Simulation summary

transition-state theory on r2SCAN+rVV10 (no better than guessing on published processes) gives the initial uptake of HfCl4 with no inhibitor on Si(100)-(2×1), with one NH2 and one H on each dimer, and every NH2 on the same side of the row versus amorphous SiO2 with 4.1 OH per nm² (precursor at 10 Pa) (remark: this method missed its lab check on sticking probabilities; first steps on ideal surfaces, not a film's selectivity; one patch of a glass that a learned potential made; the slab has a lower form; this approach missed its lab check on selectivity; uptake on nitrided Si is rough) a log10 of the uptake rate on nitrided Si over that on SiO2 (150 °C) of 0.0 and a log10 of the uptake rate on nitrided Si over that on SiO2 (350 °C) of -1.8.